Simulation summary

PET-OMat-S (machine-learned potential) run on orthorhombic YAu4In (Cmmm) finished: compression modulus = 100 GPa
EAM (force field) run on orthorhombic Co3PdNi4 (Pmm2) finished: compression modulus = 171 GPa
PET-OMat-S+D3(BJ) (machine-learned potential) run on rhombohedral CdSe (R-3m) finished: compression modulus = 27 GPa [measured: CdSe (P63mc): bulk modulus = 53 GPa]
SevenNet-l3i5 (machine-learned potential) run on tetragonal Cu2ZnGaTe4 (I-4) finished: compression modulus = 45 GPa